Calculated properties

trigonal In2Bi2Se5 (P-3m1) | SevenNet-0+D3(BJ) (machine-learned potential) | VRH shear modulus G: 13.93 GPa | VRH Young's modulus: 38.11 GPa | elastic constant C11: 70.46 GPa | elastic constant C12: 38.56 GPa | elastic constant C13: 39.84 GPa | elastic constant C33: 57.12 GPa
rhombohedral NaInTe2 (R-3m) | vdW-DF2 | VRH shear modulus G: 11.69 GPa | VRH Young's modulus: 29.79 GPa | elastic constant C11: 41.15 GPa | elastic constant C12: 18.34 GPa | elastic constant C13: 12.29 GPa | elastic constant C33: 32.84 GPa